{"formula": "tetragonal sodium barium aluminum hydride NaBa2Al2H11", "sg": "I4/mmm, tetragonal", "xc": "G0W0@r2SCAN", "theoretical difference between the direct and fundamental G0W0 band gaps without excitonic effects [eV]": 0.00}
{"formula": "Ti4SiN3", "sg": "P63/mmc", "xc": "r²SCAN", "mass per unit volume [g cm⁻³]": 4.99, "formation energy with respect to competing phases [meV/atom]": 32, "cohesive energy [eV per atom]": 6.34, "density of states at the Fermi level [per eV per atom]": 0.45}